Relaxed structures from a DFT study of Au on Zn's site in ZnS (F-43m)

They can include metastable forms and reference structures, such as a clean host or a free molecule. Learned potentials proposed many of the starting structures, and made any amorphous part.

A periodic cell (AuS108Zn107, net moment 1 μB), relaxed in HSE06:
216
Lattice="0 16.1704 0 -16.1704 0 0 0 0 16.1704" pbc="T T T"
Zn -10.781 0.008 0
Zn -5.359 0.003 0.027
Zn -8.066 2.693 0.002
Zn -10.781 5.382 0
Zn -5.352 5.378 0.009
Zn -0.004 5.429 0.006
Zn -13.465 8.093 -0.001
Zn -8.078 8.072 -0.001
Zn -2.694 8.097 0.002
Zn -16.167 10.782 0
Zn -10.775 10.78 -0.001
Zn -5.395 10.782 0.001
Zn -8.087 13.479 0.002
S -14.872 1.36 1.335
S -9.426 1.351 1.344
S -12.139 4.038 1.343
S -6.708 4.033 1.347
S -9.427 6.727 1.346
S -12.119 9.434 1.348
S -6.749 9.438 1.346
S -14.819 12.128 1.346
S -9.44 12.134 1.347
S -4.047 12.125 1.35
S -12.139 14.836 1.344
S -6.738 14.818 1.349
S -4.025 1.298 1.398
S -14.811 6.757 1.354
S -4.05 6.764 1.357
S -1.345 9.439 1.351
S -1.356 14.812 1.352
S -1.342 4.204 1.472
Zn -13.502 0.015 2.68
Zn -8.079 0.001 2.694
Zn -10.781 2.695 2.687
Zn -5.359 2.668 2.692
Zn -0.029 2.707 2.714
Zn -13.476 5.392 2.695
Zn -8.069 5.379 2.686
Zn -16.167 8.097 2.702
Zn -10.774 8.079 2.691
Zn -5.407 8.102 2.702
Zn -13.468 10.782 2.693
Zn -8.096 10.785 2.694
Zn -2.698 10.783 2.7
Zn -10.788 13.486 2.69
Zn -5.396 13.472 2.7
Zn 0 13.472 2.694
Zn -2.709 16.138 2.728
Zn -2.749 5.479 2.792
S -6.738 1.346 4.048
S -12.139 1.351 4.029
S -14.825 4.05 4.047
S -9.43 4.041 4.033
S -12.124 6.736 4.041
S -6.742 6.739 4.044
S -14.813 9.439 4.046
S -9.436 9.431 4.042
S -4.05 9.44 4.049
S -12.126 12.133 4.04
S -6.748 12.126 4.044
S -1.345 12.125 4.046
S -14.827 14.827 4.039
S -9.437 14.828 4.038
S -1.356 1.343 4.053
S -4.057 4.047 4.065
S -1.339 6.785 4.09
S -4.051 14.793 4.073
Zn -10.788 0.005 5.379
Zn 0 0.001 5.394
Zn -13.474 2.697 5.389
Zn -8.087 2.693 5.386
Zn -2.698 2.697 5.398
Zn -16.169 5.397 5.402
Zn -10.774 5.387 5.384
Zn -5.406 5.393 5.405
Zn -13.468 8.086 5.389
Zn -8.091 8.084 5.391
Zn -2.706 8.114 5.42
Zn -16.164 10.783 5.391
Zn -10.782 10.782 5.388
Zn -5.402 10.783 5.393
Zn -13.475 13.481 5.385
Zn -8.094 13.478 5.387
Zn -2.692 13.459 5.407
Zn -5.396 16.166 5.393
S -14.819 1.349 6.738
S -9.44 1.348 6.731
S -4.047 1.345 6.74
S -12.121 4.042 6.735
S -6.75 4.041 6.745
S -1.347 4.045 6.741
S -14.812 6.741 6.741
S -9.435 6.735 6.739
S -4.05 6.743 6.744
S -12.124 9.433 6.738
S -6.745 9.431 6.74
S -1.339 9.446 6.749
S -14.815 12.13 6.735
S -9.436 12.128 6.737
S -4.051 12.12 6.746
S -12.126 14.825 6.733
S -6.748 14.821 6.739
S -1.345 14.82 6.74
Zn -13.469 0.002 8.083
Zn -8.096 0.001 8.081
Zn -16.167 2.695 8.084
Zn -10.775 2.697 8.086
Zn -5.395 2.694 8.084
Zn -13.465 5.391 8.084
Zn -8.093 5.388 8.092
Zn -2.697 5.394 8.085
Zn -16.162 8.089 8.085
Zn -10.78 8.084 8.087
Zn -5.4 8.085 8.09
Zn -13.47 10.781 8.084
Zn -8.092 10.779 8.086
Zn -2.699 10.778 8.087
Zn -16.164 13.474 8.082
Zn -10.782 13.478 8.083
Zn -5.402 13.472 8.082
Zn -2.698 16.166 8.083
S -12.119 1.347 9.431
S -6.749 1.349 9.427
S -1.345 1.344 9.426
S -14.814 4.043 9.426
S -9.432 4.04 9.445
S -4.045 4.043 9.428
S -12.122 6.734 9.438
S -6.743 6.734 9.438
S -1.344 6.743 9.426
S -14.813 9.432 9.434
S -9.434 9.429 9.436
S -4.05 9.436 9.43
S -12.124 12.127 9.433
S -6.745 12.126 9.435
S -1.339 12.117 9.42
S -14.813 14.82 9.426
S -9.436 14.824 9.434
S -4.05 14.817 9.425
Zn -10.774 0.004 10.786
Zn -13.465 2.696 10.772
Zn -8.078 2.696 10.793
Zn -2.694 2.693 10.768
Zn -16.161 5.396 10.766
Zn -10.782 5.386 10.792
Zn -5.389 5.389 10.78
Zn -13.469 8.083 10.783
Zn -8.09 8.08 10.785
Zn -2.689 8.099 10.767
Zn -16.162 10.781 10.777
Zn -10.78 10.779 10.782
Zn -5.4 10.775 10.781
Zn -2.706 13.446 10.751
Zn -13.468 13.477 10.78
Zn -8.091 13.475 10.781
Zn -16.167 16.163 10.768
Zn -5.407 16.163 10.764
S -14.811 1.341 12.108
S -9.427 1.35 12.138
S -4.05 1.338 12.102
S -12.134 4.041 12.138
S -6.717 4.036 12.143
S -1.344 4.05 12.104
S -14.822 6.738 12.127
S -9.427 6.728 12.137
S -4.043 6.758 12.107
S -12.122 9.428 12.131
S -6.743 9.428 12.131
S -1.344 9.439 12.122
S -14.812 12.124 12.124
S -9.435 12.126 12.131
S -4.05 12.121 12.123
S -12.124 14.825 12.13
S -6.742 14.821 12.127
S -1.339 14.776 12.08
Zn -0.004 2.69 13.437
Zn -2.668 5.433 13.433
Zn -2.748 16.073 13.386
Zn -13.475 0 13.474
Zn -8.069 0.009 13.487
Zn -10.781 2.695 13.483
Zn -5.351 2.686 13.488
Zn -13.493 5.38 13.485
Zn -8.075 5.382 13.483
Zn -16.161 8.1 13.469
Zn -10.782 8.074 13.479
Zn -5.389 8.086 13.477
Zn -13.465 10.782 13.475
Zn -8.093 10.773 13.477
Zn -2.697 10.781 13.471
Zn -16.168 13.464 13.468
Zn -10.774 13.481 13.478
Zn -5.406 13.461 13.473
S -1.341 1.223 14.661
S -6.708 1.348 14.833
S -12.139 1.352 14.827
S -14.862 4.038 14.827
S -9.426 4.037 14.828
S -3.986 4.086 14.78
S -12.134 6.728 14.824
S -6.717 6.723 14.829
S -1.344 6.762 14.816
S -14.814 9.439 14.823
S -9.432 9.421 14.826
S -4.045 9.437 14.822
S -12.121 12.131 14.823
S -6.75 12.121 14.824
S -1.347 12.124 14.82
S -14.825 14.818 14.816
S -9.43 14.832 14.825
S -4.057 14.8 14.819
Au -2.434 2.722 16.142
Zn -13.499 2.697 16.168
Zn -13.474 13.476 16.168
Zn -2.698 13.468 16.169
Zn -0.028 16.151 16.158

A periodic cell (AuS108Zn107, charge +1, net moment 2 μB), relaxed in HSE06:
216
Lattice="0 16.1704 0 -16.1704 0 0 0 0 16.1704" pbc="T T T"
Zn -10.773 0.008 0
Zn -5.397 0.004 0
Zn -13.477 2.691 0.004
Zn -8.082 2.705 0.005
Zn -10.78 5.396 0.006
Zn -5.377 5.397 0.008
Zn -8.082 8.087 0.002
Zn -8.088 13.478 -0.001
S -1.336 9.561 1.219
S -14.822 1.345 1.348
S -4.045 1.348 1.35
S -14.827 6.738 1.34
S -12.128 9.434 1.346
S -6.73 9.431 1.35
S -9.432 12.124 1.349
S -4.044 12.136 1.335
S -14.815 12.155 1.334
S -12.119 14.829 1.349
S -6.742 14.824 1.347
S -1.349 14.829 1.343
S -9.434 1.359 1.35
S -1.345 4.033 1.356
S -12.146 4.058 1.352
S -6.729 4.052 1.351
S -9.432 6.74 1.35
S -4.008 6.748 1.359
Zn -13.47 0 2.695
Zn -8.093 -0.001 2.696
Zn -2.699 0 2.696
Zn -10.783 2.701 2.699
Zn -5.399 2.687 2.697
Zn 0.001 2.676 2.702
Zn -2.71 5.349 2.698
Zn -13.477 5.375 2.736
Zn -8.081 5.392 2.697
Zn -10.774 8.086 2.695
Zn -5.385 8.085 2.696
Au -0.225 8.077 2.702
Zn -13.474 10.799 2.654
Zn -8.082 10.778 2.694
Zn -2.704 10.814 2.696
Zn -16.168 13.495 2.689
Zn -10.782 13.47 2.692
Zn -5.396 13.48 2.695
S -12.12 1.343 4.042
S -6.744 1.344 4.044
S -1.35 1.342 4.048
S -9.432 4.046 4.041
S -12.129 6.738 4.042
S -6.73 6.739 4.041
S -14.827 9.44 4.043
S -9.432 9.43 4.04
S -4.008 9.421 4.033
S -12.143 12.115 4.039
S -6.728 12.119 4.04
S -1.344 12.138 4.035
S -14.821 14.826 4.042
S -9.434 14.812 4.041
S -4.045 14.822 4.041
S -14.818 4.019 4.056
S -4.05 4.029 4.058
S -1.354 6.603 4.178
Zn 0.001 -0.001 5.396
Zn -13.457 2.673 5.404
Zn -8.089 2.692 5.392
Zn -2.701 2.675 5.402
Zn -10.774 5.384 5.397
Zn -5.401 5.384 5.397
Zn -13.478 8.044 5.406
Zn -8.081 8.084 5.388
Zn -2.71 8.082 5.431
Zn -10.78 10.774 5.384
Zn -5.377 10.773 5.383
Zn -0.04 10.8 5.41
Zn -13.476 13.48 5.387
Zn -8.082 13.466 5.386
Zn -2.702 13.484 5.394
Zn -10.774 16.163 5.39
Zn -5.398 16.165 5.391
Zn -16.124 5.285 5.495
S -14.818 1.339 6.744
S -9.433 1.343 6.738
S -4.053 1.337 6.744
S -12.123 4.039 6.741
S -6.744 4.039 6.741
S -9.432 6.739 6.734
S -12.146 9.428 6.722
S -6.729 9.43 6.729
S -1.345 9.425 6.747
S -14.823 12.118 6.728
S -9.436 12.119 6.729
S -4.039 12.123 6.733
S -12.126 14.815 6.734
S -6.742 14.815 6.735
S -1.347 14.821 6.738
S -1.361 3.993 6.788
S -14.818 6.724 6.762
S -4.05 6.723 6.752
Zn -16.16 2.662 8.118
Zn -10.774 2.69 8.091
Zn -5.397 2.691 8.09
Zn -13.457 5.376 8.107
Zn -8.089 5.389 8.089
Zn -2.701 5.378 8.105
Zn -10.783 8.081 8.079
Zn -5.399 8.084 8.094
Zn 0.001 8.079 8.105
Zn -13.477 10.777 8.09
Zn -8.082 10.776 8.076
Zn -2.702 10.783 8.094
Zn -10.775 13.471 8.081
Zn -5.394 13.471 8.082
Zn -0.004 13.476 8.086
Zn -13.467 16.164 8.088
Zn -8.085 16.166 8.085
Zn -2.7 16.165 8.089
S -12.125 1.346 9.435
S -6.743 1.345 9.435
S -1.355 1.334 9.447
S -14.818 4.036 9.441
S -9.433 4.043 9.437
S -4.053 4.037 9.443
S -12.12 6.739 9.438
S -6.744 6.737 9.437
S -1.35 6.733 9.439
S -14.822 9.432 9.436
S -9.434 9.431 9.421
S -4.045 9.431 9.433
S -12.126 12.124 9.425
S -6.742 12.124 9.426
S -1.347 12.128 9.431
S -14.82 14.819 9.429
S -9.434 14.82 9.43
S -4.05 14.819 9.431
Zn -16.164 -0.001 10.781
Zn -10.775 0 10.78
Zn -5.394 0 10.781
Zn -13.467 2.693 10.787
Zn -8.085 2.695 10.785
Zn -2.7 2.691 10.786
Zn -10.774 5.39 10.788
Zn -5.398 5.389 10.786
Zn 0.001 5.385 10.781
Zn -13.47 8.085 10.78
Zn -8.093 8.085 10.781
Zn -2.699 8.085 10.78
Zn -16.169 10.785 10.779
Zn -10.773 10.781 10.773
Zn -5.397 10.781 10.776
Zn -13.466 13.478 10.774
Zn -8.085 13.475 10.777
Zn -2.7 13.478 10.776
S -4.05 1.35 12.132
S -14.82 1.352 12.132
S -9.434 1.35 12.131
S -12.126 4.047 12.135
S -6.742 4.045 12.136
S -1.347 4.043 12.13
S -14.821 6.738 12.124
S -9.434 6.74 12.139
S -4.045 6.74 12.129
S -12.119 9.432 12.122
S -6.742 9.433 12.127
S -1.349 9.437 12.122
S -14.818 12.135 12.119
S -9.432 12.127 12.124
S -4.052 12.132 12.12
S -12.125 14.825 12.126
S -6.743 14.824 12.127
S -1.355 14.835 12.116
Zn -16.159 13.506 13.445
Zn -13.466 0.007 13.473
Zn -8.084 0.004 13.476
Zn -2.7 0.005 13.473
Zn -10.775 2.699 13.479
Zn -5.394 2.699 13.48
Zn -0.004 2.694 13.475
Zn -13.476 5.394 13.471
Zn -8.082 5.394 13.485
Zn -2.702 5.387 13.467
Zn -16.168 8.092 13.456
Zn -10.782 8.089 13.481
Zn -5.396 8.086 13.471
Zn -13.455 10.795 13.451
Zn -8.088 10.781 13.473
Zn -2.699 10.791 13.457
Zn -10.773 13.481 13.47
Zn -5.396 13.479 13.472
S -1.347 1.349 14.823
S -12.126 1.355 14.827
S -6.742 1.354 14.827
S -4.038 4.047 14.828
S -14.823 4.052 14.833
S -9.436 4.051 14.832
S -12.143 6.742 14.836
S -6.728 6.741 14.832
S -1.344 6.745 14.813
S -14.815 9.447 14.796
S -9.432 9.431 14.827
S -4.044 9.446 14.815
S -12.122 12.132 14.819
S -6.742 12.13 14.821
S -1.359 12.174 14.777
S -14.818 14.832 14.816
S -9.432 14.827 14.824
S -4.052 14.831 14.819
Zn -2.704 8.084 16.137
Zn -16.117 10.884 16.067
Zn -16.169 0.001 16.165
Zn -2.702 2.686 16.168
Zn -0.04 5.37 16.151
Zn -13.473 8.127 16.151
Zn -10.773 10.787 16.164
Zn -5.4 10.785 16.166
Zn -13.455 13.499 16.155
Zn -2.699 13.494 16.16

A periodic cell (AuS108Zn107, net moment 1 μB), relaxed in HSE06:
216
Lattice="0 16.1704 0 -16.1704 0 0 0 0 16.1704" pbc="T T T"
Zn -10.769 0.006 0.001
Zn -5.399 0 0.001
Zn -8.08 2.707 0.005
Zn -10.789 5.394 0.004
Zn -5.365 5.403 0.014
Zn -13.514 8.073 0.008
Zn -8.084 8.085 0.009
Zn -10.798 10.768 0.011
Zn -5.389 10.78 0
Zn -8.091 13.468 0.004
S -1.342 9.577 1.205
S -14.819 1.344 1.346
S -4.049 1.344 1.348
S -9.429 1.358 1.35
S -1.345 4.023 1.341
S -6.728 4.055 1.35
S -14.867 6.689 1.296
S -9.437 12.116 1.35
S -4.044 12.138 1.341
S -14.811 12.154 1.34
S -12.115 14.829 1.349
S -6.745 14.821 1.348
S -1.349 14.828 1.344
S -12.139 4.048 1.35
S -9.44 6.742 1.352
S -3.994 6.747 1.357
S -12.162 9.427 1.353
S -6.725 9.427 1.353
Zn -13.47 0 2.695
Zn -8.091 -0.001 2.695
Zn -2.698 0 2.695
Zn -10.783 2.704 2.693
Zn -5.395 2.692 2.696
Zn 0.001 2.684 2.697
Zn -13.516 5.4 2.683
Zn -8.084 5.398 2.695
Zn -2.675 5.36 2.705
Zn -10.802 8.085 2.695
Zn -5.364 8.085 2.695
Au -0.263 8.084 2.698
Zn -13.514 10.772 2.705
Zn -8.084 10.771 2.695
Zn -2.673 10.808 2.687
Zn -10.783 13.466 2.697
Zn -5.395 13.477 2.694
Zn 0.001 13.486 2.693
S -12.115 1.341 4.041
S -6.746 1.349 4.042
S -1.349 1.342 4.046
S -14.812 4.018 4.049
S -4.046 4.031 4.05
S -9.438 4.054 4.04
S -12.162 6.744 4.036
S -6.725 6.743 4.038
S -9.44 9.428 4.038
S -3.995 9.423 4.034
S -12.139 12.122 4.04
S -6.728 12.115 4.04
S -1.345 12.147 4.05
S -14.819 14.827 4.044
S -9.429 14.813 4.04
S -4.049 14.826 4.042
S -14.868 9.484 4.091
S -1.35 6.592 4.19
Zn -16.168 -0.001 5.395
Zn -5.399 0 5.389
Zn -13.458 2.679 5.395
Zn -8.092 2.702 5.386
Zn -2.698 2.682 5.397
Zn -10.799 5.402 5.378
Zn -5.389 5.389 5.391
Zn -13.516 8.096 5.38
Zn -8.084 8.085 5.382
Zn -2.676 8.075 5.42
Zn -10.789 10.775 5.385
Zn -5.366 10.767 5.377
Zn -0.008 10.823 5.433
Zn -13.473 13.477 5.392
Zn -8.08 13.463 5.385
Zn -2.701 13.485 5.393
Zn -10.77 16.164 5.389
Zn -16.116 5.293 5.487
S -14.815 1.34 6.743
S -9.429 1.348 6.735
S -4.053 1.342 6.741
S -12.123 4.042 6.738
S -6.742 4.045 6.735
S -9.438 6.74 6.726
S -12.14 9.43 6.731
S -6.728 9.43 6.725
S -9.433 12.12 6.73
S -4.041 12.126 6.736
S -12.119 14.821 6.736
S -6.742 14.818 6.734
S -1.351 14.828 6.742
S -1.357 3.993 6.787
S -14.812 6.73 6.762
S -4.046 6.731 6.75
S -1.345 9.44 6.757
S -14.817 12.156 6.766
Zn -2.703 -0.001 8.088
Zn -16.159 2.664 8.116
Zn -10.774 2.695 8.085
Zn -5.398 2.696 8.085
Zn -13.458 5.385 8.101
Zn -8.092 5.394 8.078
Zn -2.698 5.383 8.098
Zn -10.784 8.087 8.075
Zn -5.396 8.084 8.088
Zn 0.001 8.083 8.096
Zn -13.473 10.782 8.087
Zn -8.08 10.775 8.073
Zn -2.701 10.783 8.095
Zn -10.773 13.471 8.081
Zn -5.394 13.471 8.081
Zn -0.005 13.492 8.102
Zn -13.464 16.166 8.087
Zn -8.085 16.169 8.083
S -12.119 1.347 9.433
S -6.742 1.347 9.433
S -1.356 1.335 9.445
S -14.815 4.037 9.44
S -9.429 4.044 9.432
S -4.053 4.039 9.438
S -12.115 6.739 9.439
S -6.746 6.738 9.432
S -1.349 6.734 9.438
S -14.819 9.434 9.436
S -9.429 9.43 9.422
S -4.049 9.432 9.436
S -12.119 12.126 9.431
S -6.742 12.124 9.428
S -1.351 12.132 9.438
S -14.814 14.829 9.439
S -9.43 14.821 9.431
S -4.052 14.821 9.431
Zn -16.166 -0.001 10.78
Zn -10.773 0 10.78
Zn -5.395 0 10.78
Zn -13.464 2.693 10.784
Zn -8.085 2.697 10.782
Zn -2.703 2.692 10.781
Zn -16.168 5.385 10.781
Zn -10.77 5.391 10.786
Zn -5.399 5.391 10.78
Zn -13.47 8.085 10.78
Zn -8.091 8.085 10.781
Zn -2.698 8.085 10.78
Zn -16.168 10.785 10.779
Zn -10.77 10.779 10.774
Zn -5.399 10.779 10.781
Zn -13.464 13.477 10.776
Zn -8.084 13.473 10.779
Zn -2.703 13.477 10.78
S -14.814 1.341 12.121
S -9.43 1.349 12.13
S -4.051 1.349 12.13
S -12.118 4.043 12.129
S -6.741 4.046 12.133
S -1.351 4.038 12.123
S -14.819 6.736 12.124
S -9.429 6.74 12.138
S -4.049 6.738 12.125
S -12.115 9.431 12.121
S -6.744 9.432 12.13
S -1.349 9.436 12.122
S -14.815 12.133 12.12
S -9.429 12.125 12.128
S -4.053 12.13 12.123
S -12.119 14.823 12.128
S -6.741 14.823 12.128
S -1.356 14.835 12.116
Zn -16.158 13.505 13.445
Zn -13.463 0.004 13.474
Zn -8.084 0.001 13.478
Zn -2.703 0.001 13.473
Zn -10.773 2.699 13.479
Zn -5.394 2.699 13.48
Zn -0.005 2.678 13.459
Zn -13.472 5.388 13.473
Zn -8.08 5.395 13.487
Zn -2.701 5.387 13.466
Zn -10.783 8.083 13.484
Zn -5.394 8.086 13.474
Zn 0.001 8.087 13.464
Zn -13.457 10.785 13.458
Zn -8.091 10.776 13.483
Zn -2.697 10.787 13.463
Zn -10.773 13.475 13.476
Zn -5.398 13.474 13.476
S -12.118 1.349 14.824
S -1.351 1.342 14.818
S -6.741 1.352 14.826
S -14.817 4.014 14.794
S -4.041 4.044 14.824
S -9.433 4.05 14.83
S -12.138 6.74 14.828
S -6.728 6.74 14.835
S -1.344 6.731 14.804
S -14.811 9.44 14.796
S -9.437 9.43 14.834
S -4.043 9.439 14.814
S -12.122 12.129 14.822
S -6.741 12.125 14.826
S -1.356 12.176 14.775
S -14.815 14.83 14.817
S -9.429 14.822 14.825
S -4.053 14.827 14.82
Zn -0.007 5.347 16.128
Zn -2.672 8.093 16.144
Zn -16.112 10.877 16.073
Zn -16.168 0.001 16.166
Zn -13.472 2.693 16.168
Zn -2.701 2.685 16.168
Zn -13.457 13.492 16.165
Zn -2.697 13.487 16.164

A periodic cell (AuS108Zn107, charge -1), relaxed in HSE06:
216
Lattice="0 16.1704 0 -16.1704 0 0 0 0 16.1704" pbc="T T T"
Zn -10.779 0.003 0
Zn -13.489 2.695 0
Zn -8.069 2.695 0
Au -2.7 2.689 0.006
Zn -16.167 5.393 0.017
Zn -10.779 5.388 0
Zn -13.465 8.095 -0.001
Zn -8.094 8.095 0.001
Zn -2.694 8.071 0
Zn -10.78 10.78 0
Zn -5.387 10.781 0
Zn -0.002 10.78 0
Zn -13.465 13.466 0.001
Zn -8.094 13.466 -0.001
Zn -2.694 13.49 0
Zn -5.393 16.167 0.017
S -9.43 1.348 1.347
S -12.129 4.043 1.347
S -9.434 6.74 1.349
S -14.798 6.761 1.35
S -6.738 9.436 1.349
S -1.347 9.431 1.347
S -14.82 12.125 1.349
S -4.041 12.13 1.347
S -12.124 14.821 1.349
S -6.761 14.799 1.35
S -1.343 14.825 1.35
S -14.823 1.345 1.35
S -4.123 1.267 1.428
S -6.735 4.046 1.35
S -1.269 4.121 1.424
S -4.045 6.736 1.35
S -12.121 9.439 1.351
S -9.438 12.122 1.351
Zn -13.479 0.005 2.69
Zn -8.08 -0.001 2.696
Zn -16.167 2.714 2.697
Zn -10.779 2.695 2.692
Zn -5.393 2.678 2.698
Zn -13.479 5.392 2.696
Zn -8.079 5.386 2.69
Zn -2.676 5.392 2.697
Zn -16.168 8.081 2.696
Zn -10.779 8.085 2.696
Zn -5.384 8.08 2.69
Zn -13.475 10.78 2.696
Zn -8.084 10.78 2.696
Zn -2.694 10.78 2.692
Zn -10.78 13.476 2.696
Zn -5.391 13.48 2.696
Zn -0.004 13.481 2.69
Zn -2.711 16.167 2.698
S -12.124 1.346 4.044
S -1.343 1.345 4.041
S -9.434 4.045 4.044
S -4.044 4.046 4.041
S -12.124 6.741 4.045
S -6.738 6.739 4.043
S -14.819 9.436 4.045
S -9.432 9.433 4.045
S -4.044 9.436 4.044
S -12.127 12.128 4.044
S -6.74 12.125 4.045
S -1.344 12.125 4.044
S -14.821 14.822 4.043
S -9.434 14.82 4.045
S -6.761 1.345 4.066
S -14.798 4.045 4.066
S -1.344 6.761 4.066
S -4.044 14.799 4.066
Zn -10.78 -0.001 5.389
Zn -5.391 -0.001 5.386
Zn -0.004 0.005 5.385
Zn -13.465 2.694 5.399
Zn -8.094 2.696 5.4
Zn -2.694 2.695 5.375
Zn -16.168 5.392 5.386
Zn -10.779 5.392 5.389
Zn -5.384 5.386 5.385
Zn -13.474 8.085 5.39
Zn -8.083 8.084 5.388
Zn -2.695 8.095 5.399
Zn -16.168 10.78 5.389
Zn -10.779 10.78 5.39
Zn -5.391 10.78 5.389
Zn -13.476 13.477 5.388
Zn -8.084 13.476 5.39
Zn -2.693 13.466 5.4
S -14.82 1.346 6.74
S -9.438 1.344 6.744
S -4.041 1.348 6.735
S -12.121 4.046 6.744
S -6.738 4.045 6.74
S -1.347 4.043 6.735
S -14.819 6.741 6.74
S -9.432 6.74 6.738
S -4.044 6.74 6.74
S -12.126 9.434 6.738
S -6.739 9.433 6.738
S -1.343 9.439 6.744
S -14.82 12.128 6.738
S -9.433 12.127 6.738
S -4.045 12.122 6.744
S -12.127 14.821 6.738
S -6.74 14.82 6.74
S -1.344 14.821 6.74
Zn -13.475 -0.001 8.085
Zn -8.084 -0.001 8.085
Zn -2.694 0.003 8.085
Zn -10.78 2.695 8.085
Zn -5.387 2.695 8.085
Zn -0.002 2.695 8.085
Zn -13.475 5.392 8.085
Zn -8.084 5.392 8.085
Zn -2.694 5.388 8.085
Zn -16.168 8.085 8.085
Zn -10.779 8.085 8.085
Zn -5.391 8.085 8.085
Zn -13.474 10.78 8.085
Zn -8.084 10.78 8.085
Zn -2.694 10.78 8.085
Zn -16.168 13.476 8.085
Zn -10.779 13.475 8.085
Zn -5.391 13.476 8.085
S -12.121 1.344 9.426
S -6.738 1.346 9.43
S -1.347 1.348 9.434
S -14.82 4.045 9.43
S -9.438 4.046 9.426
S -4.041 4.043 9.434
S -12.127 6.74 9.432
S -6.74 6.741 9.43
S -1.344 6.74 9.43
S -14.82 9.433 9.432
S -9.433 9.434 9.431
S -4.045 9.439 9.426
S -12.126 12.127 9.431
S -6.739 12.128 9.432
S -1.343 12.122 9.426
S -14.819 14.82 9.43
S -9.432 14.821 9.432
S -4.044 14.821 9.43
Zn -16.168 -0.001 10.784
Zn -10.779 -0.001 10.781
Zn -5.384 0.005 10.785
Zn -13.465 2.696 10.771
Zn -8.094 2.694 10.771
Zn -2.694 2.695 10.795
Zn -10.779 5.392 10.781
Zn -5.391 5.392 10.784
Zn -0.004 5.386 10.785
Zn -13.476 8.084 10.782
Zn -8.084 8.085 10.78
Zn -2.693 8.095 10.771
Zn -16.168 10.78 10.781
Zn -10.779 10.78 10.78
Zn -5.391 10.781 10.781
Zn -13.474 13.476 10.78
Zn -8.083 13.477 10.782
Zn -2.695 13.466 10.771
S -14.798 1.345 12.104
S -9.434 1.346 12.126
S -4.045 1.345 12.129
S -12.124 4.045 12.126
S -6.76 4.045 12.104
S -1.343 4.046 12.129
S -14.821 6.739 12.126
S -9.434 6.741 12.124
S -4.044 6.761 12.104
S -12.127 9.433 12.125
S -6.74 9.436 12.124
S -1.344 9.436 12.126
S -14.819 12.126 12.124
S -9.432 12.128 12.125
S -4.044 12.125 12.126
S -12.124 14.82 12.124
S -6.738 14.822 12.126
S -1.344 14.8 12.104
Zn -13.479 -0.001 13.474
Zn -8.079 0.005 13.48
Zn -2.676 -0.002 13.473
Zn -16.167 2.678 13.473
Zn -10.779 2.695 13.478
Zn -5.391 2.714 13.473
Zn -13.479 5.386 13.48
Zn -8.08 5.392 13.474
Zn -2.712 5.393 13.473
Zn -10.779 8.085 13.474
Zn -5.391 8.081 13.474
Zn -0.004 8.08 13.48
Zn -13.475 10.78 13.474
Zn -8.084 10.781 13.474
Zn -2.694 10.78 13.478
Zn -16.168 13.48 13.474
Zn -10.779 13.476 13.474
Zn -5.384 13.481 13.48
S -1.269 1.271 14.745
S -4.119 4.121 14.745
S -12.129 1.348 14.823
S -6.735 1.345 14.819
S -14.823 4.046 14.819
S -9.43 4.043 14.823
S -12.124 6.74 14.82
S -1.343 6.737 14.819
S -6.76 6.761 14.82
S -14.82 9.436 14.82
S -9.438 9.439 14.819
S -4.041 9.431 14.823
S -12.121 12.122 14.819
S -6.738 12.125 14.82
S -1.347 12.13 14.823
S -14.798 14.8 14.82
S -9.434 14.821 14.82
S -4.044 14.825 14.819
Zn -16.167 -0.002 16.152
Zn -5.391 5.392 16.152
